First-principles data

Calculations on initially bare anatase TiO2(001), after replacing 3.1 O per nm² by 2 Br each (1.28 nm² cell) with HSE06//r2SCAN+rVV10 (remark: a rebuilt layer, which a real surface needn't reach; the starting surface has a lower form) yield an E_VBM − E_vac for the upper half of the slab of -8.07 eV and a lowest empty level of the top half of the slab, measured from vacuum of -5.25 eV.